First-principles data

rev-vdW-DF2 predicts that solid V(acac)2O (molecular solid crystallizing in P-1, primitive cell containing 2 formula units) has an average vanadium–oxygen bond length of 1.903 Å, a min. intermol. O-H dist. of 2.31 Å, a closest approach of carbon atoms in different molecules of 3.24 Å, a closest approach of hydrogen atoms in different molecules of 2.17 Å and a min. intermol. V-C dist. of 3.65 Å.